Computed values

- amorphous Si$_{0.56}$Al$_{0.17}$Ge$_{0.16}$Zr$_{0.11}$O$_{1.915}$: r2SCAN (remark: a learned potential made the glass) static relative permittivity 6.492
- amorphous Si$_{0.64}$Al$_{0.36}$O$_{x}$N$_{y}$ (N/(N+O) = 0.42): r2SCAN (remark: a learned potential made the glass) static relative permittivity 7.821
- amorphous Ge$_{29}$Se$_{23}$Si$_{21}$Te$_{27}$: r2SCAN (remark: a learned potential made the glass) static relative permittivity 15.387
- amorphous Hf$_{0.62}$Sr$_{0.23}$Lu$_{0.15}$O$_{1.695}$: r2SCAN (remark: a learned potential made the glass) static relative permittivity 16.661
- amorphous Hf$_{0.5}$Al$_{0.3}$Ta$_{0.2}$O$_{1.95}$: r2SCAN (remark: a learned potential made the glass) static relative permittivity 16.010
- amorphous In$_{0.62}$Zn$_{0.2}$Sn$_{0.18}$O$_{1.49}$: r2SCAN (remark: a learned potential made the glass) static relative permittivity 15.726
- amorphous B$_{0.39}$Al$_{0.24}$Si$_{0.24}$P$_{0.13}$O$_{1.75}$: r2SCAN (remark: a learned potential made the glass) static relative permittivity 4.385
- amorphous Al$_{0.45}$Si$_{0.25}$Ge$_{0.19}$La$_{0.11}$O$_{1.72}$: r2SCAN (remark: a learned potential made the glass) static relative permittivity 9.117
- amorphous Si$_{0.66}$Y$_{0.34}$O$_{x}$N$_{y}$ (N/(N+O) = 0.62): r2SCAN (remark: a learned potential made the glass) static relative permittivity 12.139
- amorphous Si59H36O5 at 1.807 g/cm³: r2SCAN (remark: a learned potential made the glass) static relative permittivity 8.675
- amorphous Hf$_{0.72}$Al$_{0.2}$La$_{0.08}$O$_{1.86}$: r2SCAN (remark: a learned potential made the glass) static relative permittivity 17.330
- amorphous Si$_{0.58}$N$_{0.42}$ (2.800 g/cc): r2SCAN (remark: a learned potential made the glass) static relative permittivity 11.196
- amorphous Si$_{0.57}$Al$_{0.34}$B$_{0.09}$O$_{x}$N$_{y}$ (N/(N+O) = 0.25): r2SCAN (remark: a learned potential made the glass) static relative permittivity 6.251
- amorphous Sn$_{0.55}$Ga$_{0.25}$Si$_{0.2}$O$_{1.875}$: r2SCAN (remark: a learned potential made the glass) static relative permittivity 11.431
- amorphous Ge$_{24}$Se$_{62}$Te$_{14}$: r2SCAN (remark: a learned potential made the glass) static relative permittivity 9.616
- amorphous Ge$_{22}$S$_{48}$Si$_{24}$Te$_{6}$: r2SCAN (remark: a learned potential made the glass) static relative permittivity 8.530
- amorphous Al$_{0.8}$P$_{0.2}$O$_{1.7}$: r2SCAN (remark: a learned potential made the glass) static relative permittivity 6.372
- amorphous Hf73Sr15Si12 oxide: r2SCAN (remark: a learned potential made the glass) static relative permittivity 15.091
- amorphous In$_{0.85}$Sn$_{0.1}$Ga$_{0.05}$O$_{1.55}$: r2SCAN (remark: a learned potential made the glass) static relative permittivity 15.353
- amorphous Si$_{0.86}$Ba$_{0.14}$O$_{x}$N$_{y}$ (N/(N+O) = 0.83): r2SCAN (remark: a learned potential made the glass) static relative permittivity 9.004
- amorphous La$_{0.55}$Si$_{0.36}$Ba$_{0.09}$O$_{1.635}$: r2SCAN (remark: a learned potential made the glass) static relative permittivity 17.260
- amorphous Ta39Ti33Zr28 oxide: r2SCAN (remark: a learned potential made the glass) static relative permittivity 22.511
- amorphous Si$_{0.55}$B$_{0.45}$O$_{x}$N$_{y}$ (N/(N+O) = 0.55): r2SCAN (remark: a learned potential made the glass) static relative permittivity 5.380
- amorphous Al$_{0.74}$Hf$_{0.13}$Mg$_{0.13}$O$_{1.5}$: r2SCAN (remark: a learned potential made the glass) static relative permittivity 10.262
- amorphous Si$_{0.62}$Zr$_{0.21}$Ca$_{0.12}$Zn$_{0.05}$O$_{1.83}$: r2SCAN (remark: a learned potential made the glass) static relative permittivity 8.517
- amorphous Ge40In14Se46: r2SCAN (remark: a learned potential made the glass) static relative permittivity 22.194
- amorphous Ge23In18S59: r2SCAN (remark: a learned potential made the glass) static relative permittivity 15.141
- amorphous Zn$_{0.52}$Ge$_{0.29}$In$_{0.19}$O$_{1.385}$: r2SCAN (remark: a learned potential made the glass) static relative permittivity 11.305
- amorphous Si$_{0.56}$Ba$_{0.19}$B$_{0.13}$Al$_{0.12}$O$_{x}$N$_{y}$ (N/(N+O) = 0.46): r2SCAN (remark: a learned potential made the glass) static relative permittivity 8.348
- amorphous Sn$_{0.77}$Si$_{0.23}$O$_{2}$: r2SCAN (remark: a learned potential made the glass) static relative permittivity 12.193
- amorphous Ti36Zr27Ta24Al13 oxide: r2SCAN (remark: a learned potential made the glass) static relative permittivity 20.662
- amorphous Ge$_{15}$S$_{21}$Sb$_{17}$Te$_{47}$: r2SCAN (remark: a learned potential made the glass) static relative permittivity 21.918